Computed values

PtTa5 (Cmmm) by DFT (r2SCAN) => energy of formation -0.2 eV/atom
NbWGeSi3 (Cm) by DFT (PBEsol) => bulk modulus 197 GPa
RbZnAs (P4/nmm) by PET-MAD-S 1.6 (machine-learned potential) => energy of formation -0.5 eV/atom
LaPtPdIn (R3m) by DFT (r2SCAN) => volume 22 Å³/atom
Ga2AlInTeSe3 (Cm) by r²SCAN+D3(BJ) => calculated band gap 1.1 eV
NiSc2Mg2 (I4/mmm), (001) in-plane biaxial strain of -1% by OFR2 => density of states within about 0.2 eV of the Fermi level 0.545 states/eV per atom, energy relative to the unstrained cell 1.130 meV/atom, mean in-plane stress, positive in tension -0.709 GPa
Al3ScAsS3 (Immm) by DFT (r2SCAN) => calculated band gap 0.0 eV
Mn3Ga2Al (Cmmm) by PET-OMat-S (machine-learned potential) => bulk modulus 114 GPa